With r2SCAN on r2SCAN+rVV10 geometries, we obtain for the adsorbed product of the step O-H* + W(NtBu)2(NMe2)2 → O-W(NtBu)2(NMe2)* + HNMe2 on hydroxylated monoclinic HfO2(-111), with 2.3 terminal OH and 2.3 bridging OH per nm² (coverage 0.76 per nm²) (remark: the product may have lower forms) a ΔE_vac relative to the adsorbate-free surface of -0.68 eV.
Calculations on reacted HCl (split into Cl (with no bond to the surface) and H (on N)) on α-cristobalite SiO2(101) with 4.9 NH2 per nm² (coverage 0.61 per nm²) with r2SCAN on r2SCAN+rVV10 geometries (remark: one of several forms of this termination; the surface is metastable, as it has a lower form; other products may be lower) yield a ΔE_vac relative to the adsorbate-free surface of 1.01 eV.